DFT results

- Si3CO8 (space group C2), neutral O vacancy (site 2 of 4), 24-atom cell, from the pure elements: PBEsol formation energy 4.59 eV
- CaCd2As2 (space group P-3m1), (11-20) surface, 6.6 Å film: PET-MAD-S 1.6+D3(BJ) (machine-learned potential) surface energy 0.96 J/m2